Crystal & Symmetry & System & Theory & Wavenumber below which vibrational modes carry 50% of the heat current [cm^-1] & Wavenumber below which vibrational modes carry 90% of the heat current [cm^-1] \\
\hline
SrAu2P4 & Fddd & at 600 K & DFT (r2SCAN) & 78 & 227 \\
Zr$_{2}$Pt$_{2}$GaBi & I$\bar{4}$2d & temp. 600 K & DFT (r2SCAN) & 43 & 92 \\
Co$_{21}$Sn$_{2}$B$_{6}$ & Fm$\bar{3}$m & temp. 300 K & DFT (r2SCAN) & 69 & 166 \\
CdSeO4 & Pmn21 & at 300 K & DFT (r2SCAN) & 44 & 111 \\
MgB$_{12}$C$_{2}$ & Imma & temp. 600 K & DFT (r2SCAN) & 188 & 544 \\
gamma-calcium orthogermanate & - & temp. 600 K & DFT (r2SCAN) & 67 & 159 \\
rubidium sulfide & Pnma & temp. 300 K & r2SCAN+rVV10 & 32 & 95 \\
CeTi$_{2}$O$_{6}$ & C2/c & temp. 300 K & DFT (r2SCAN) & 61 & 280 \\
ZnSc$_{2}$GeO$_{6}$ & R3 & temp. 600 K & DFT (r2SCAN) & 69 & 245 \\
CuInSnSe4 & I-4 & at 300 K & r2SCAN+rVV10 & 32 & 56 \\
YScSi$_{2}$O$_{7}$ & C2 & temp. 300 K & DFT (r2SCAN) & 78 & 254 \\
aluminum thiophosphate & I222 & temp. 600 K & r2SCAN+rVV10 & 165 & 313 \\
silicon telluride & P$\bar{3}$1m & temp. 600 K & r2SCAN+rVV10 & 36 & 65 \\
Al$_{2}$WO$_{6}$ & P4$_{2}$/mnm & temp. 300 K & DFT (r2SCAN) & 81 & 289 \\
MnTa2Se4 & C2/m & at 600 K & DFT (r2SCAN) & 50 & 134 \\
AgCd$_{2}$InS$_{4}$ & I$\bar{4}$2m & temp. 300 K & r2SCAN+rVV10 & 28 & 93 \\
CaAg$_{2}$O$_{4}$ & I4$_{1}$/a & temp. 600 K & DFT (r2SCAN) & 65 & 158 \\
MnV$_{2}$Se$_{4}$S$_{2}$ & R3m & temp. 300 K & r2SCAN+rVV10 & 70 & 138 \\
gamma-germanium selenide & P6$_{3}$mc & temp. 600 K & r2SCAN+rVV10 & 51 & 102 \\
Zr$_{2}$Pt$_{2}$GaSb & I$\bar{4}$2d & temp. 600 K & DFT (r2SCAN) & 56 & 116 \\
Li2NiO3 & C2/m & at 300 K & r2SCAN+U & 134 & 323 \\
Sr$_{2}$InSbO$_{6}$ & P2$_{1}$/c & temp. 300 K & DFT (r2SCAN) & 67 & 229 \\
SrCa$_{2}$Te$_{3}$ & Immm & temp. 600 K & r2SCAN+rVV10 & 46 & 91 \\
La$_{2}$Br$_{5}$ & P2$_{1}$/m & temp. 300 K & r2SCAN+rVV10 & 30 & 82 \\